| Compound | Case | Method | Remark | Smallest-magnitude principal value of the ⁶⁹Ga hyperfine tensor [MHz] | ⁶⁹Ga A-tensor eigenvalue of intermediate magnitude [MHz] | Largest-magnitude principal value of the ⁶⁹Ga hyperfine tensor [MHz] |
|---|---|---|---|---|---|---|
| β-Ga$_2$O$_3$ | $\mathrm{Cd_{Ga}}$, charge +1, spin 1, on the Ga site with 6 O at a mean 2.00 Å, about Cs symmetry, nucleus: Ga with 4 O at 1.82 to 1.88 Å, 1.88 Å from the atom with the most spin, mean of 2 alike | HSE06 hybrid DFT | the isotropic part lacks core polarization | -28.5 | -30.7 | -30.8 |